Computed values

Within HSE06, MgZrIrRh [F-43m] is found to have a calculated band gap of 0.00 eV.
low-pressure magnesium boron nitride was studied in rev-vdW-DF2, where its calculated band gap equals 1.14 eV.